Simulation summary

formula & space group & system & method & remark & result \\
\hline
SeS$_{2}$ (selenium disulphide) & C2 & P = 1 GPa & revPBE+D3(BJ) & doubtful & hole mass (harmonic mean over directions) 0.475 m_e \\
HfSnTi$_{2}$O$_{8}$ & P2 & - & r²SCAN & doubtful & hole mass (harmonic mean over directions) 2.586 m_e \\
AlGa3N4 & P3m1 & - & AM05 & - & hole mass (harmonic mean over directions) 0.524 m_e \\
K$_{2}$SeBr$_{6}$ (potassium hexabromoselenate(IV)) & Fm$\bar{3}$m & [110] axis strained uniaxially by +1% & r²SCAN & doubtful & hole mass (harmonic mean over directions) 1.079 m_e \\
ScH2F & P4/mmm & - & AM05 & - & hole mass (harmonic mean over directions) 0.643 m_e; shear modulus (Hill average) 20.63 GPa; Young's modulus (Hill average) 55.10 GPa; elastic constant C11 113.9 GPa; elastic constant C12 4.93 GPa \\
HfGe$_{2}$SiO$_{8}$ & Pmm2 & - & GGA-PBE & doubtful & hole mass (harmonic mean over directions) 2.770 m_e \\
Cs$_{2}$Sn$_{2}$Cl$_{3}$Br$_{3}$ & Pmm2 & (001) biaxial strain, ε = -2.4% & MS2 & - & hole mass (harmonic mean over directions) 0.086 m_e \\
MgZnGe$_{2}$O$_{6}$ & C2/c & - & GGA-PBEsol & doubtful & hole mass (harmonic mean over directions) 2.331 m_e \\